[DLPNO-CCSD(T)/CBS//B3LYP-D4 plus ωB97M-V/SMD solvation] aqueous cleavage of the Si-O bond of Si(OH)F2-OH by two HF, microsolvated by 3 additional H2O, c(preassociated etchant) = 1 mol/L, associative path (remark: this method missed its lab check; in ωB97M-V/SMD it lies below a neighboring minimum, so is no barrier from that side): ΔG of TS2 vs. separated reactants (H transfer, 25 °C) = 11.0 kJ/mol
[ωB97M-V/C-PCM//B3LYP-D4] bond-breaking attack by aqueous H2O2, whose O–O bond stays intact, on the Hf–O bond of the Hf-silicate model cluster HfF3–OSi(OH)3, plus 3 explicit H2O, etchant conc. 1 M, route beginning with attachment of the incoming group to the metal (remark: this method missed its lab check; includes the metal's uptake of water; the metal may hold too few waters; forms with a further bridge, which can be much lower, were left out): ΔG‡ of TS2 (2 H transfers) measured from the separated reactants at 25 °C = -66.8 kJ/mol, G_rel of the 3rd TS (Hf-O bond-breaking step, T = 25 °C, zero at isolated reactants) = -77.7 kJ/mol
[LC-ωPBE-D3(BJ)/SMD//B3LYP-D4] the aqueous cleavage of the Si-N bond of SiF3-NHSiF3 (a cluster model of silicon nitride) by OH⁻, 3 further explicit waters, etchant at 1 mol/L, associative path (remark: this method missed its lab check; in ωB97M-V/SMD it lies below a neighboring minimum, so is no barrier from that side): Gibbs energy of the Si–O bond-forming transition state (TS2) at 25 °C measured from the reactants at infinite separation = -60.9 kJ/mol
[r2SCAN-D4/SMD//B3LYP-D4] aqueous-phase scission of the germanium–oxygen bond in Ge(SiH3)3-OH (a molecular model for SiGe) by HCl, microsolvated by 3 additional H2O, c(preassociated etchant) = 1 mol/L, associative path (remark: this method missed its lab check; no saddle was found, so a constrained structure stands in for it): ΔG of TS2 vs. separated reactants (Ge–O cleavage, 25 °C) = 4.4 kJ/mol
[PBE0-D3(BJ)/SMD//B3LYP-D4] scission of the B–O bond in the borosilicate glass model cluster B(OH)F-OSi(OH)3 by aqueous H2F3⁻, 3 extra explicit H2O, [etchant] = 1 M, associative pathway (remark: this method missed its lab check; no saddle was found, so a constrained structure stands in for it): Gibbs free energy of TS2 (B–O bond cleavage with 2 H transfers) relative to the separated reactants at 25 °C = 17.0 kJ/mol
[ωB97M-V/SMD//B3LYP-D4] the aqueous cleavage of the Ge-O bond of Ge(OGeH3)2(OH)-OGeH3 (a cluster model of GeO2) by HF2⁻, 3 further explicit waters, etchant at 1 mol/L, associative path (remark: this method missed its lab check; the vibrations don't confirm a saddle): ΔG of TS2 vs. separated reactants (H transfer, 25 °C) = 17.5 kJ/mol
[ωB97M-V/SMD//B3LYP-D4] rupture of the Ge–N bond of GeF3-NHGe(OH)3 (a molecular model of the oxidised surface of germanium nitride) by the OH⁻ anion in water, 3 extra explicit H2O, [etchant] = 1 M, associative pathway (remark: this method missed its lab check; in ωB97M-V/SMD it lies below a neighboring minimum, so is no barrier from that side): ΔG‡ of TS2 (2 H transfers) measured from the separated reactants at 25 °C = -41.6 kJ/mol, ΔG(isolated reactants → TS3) at 25 °C with the Ge-O bond forming in TS3 = -88.0 kJ/mol
[ωB97M-V/SMD//B3LYP-D4] bond-cleaving attack of water, assisted by NH3, on the Si–N bond of the SiON cluster model Si(OSiH3)(NH2)2-NHSiH3 in the aqueous phase, 3 extra explicit H2O, [etchant] = 1 M, associative pathway (remark: this method missed its lab check; in ωB97M-V/SMD it lies below a neighboring minimum, so is no barrier from that side): ΔG of TS2 vs. separated reactants (H transfer, 25 °C) = 47.6 kJ/mol, Gibbs free energy of TS3 (H transfer) relative to the separated reactants at 25 °C = 44.9 kJ/mol, relative Gibbs energy of TS5 (H transfer, 25 °C, separated reactants = 0) = 40.4 kJ/mol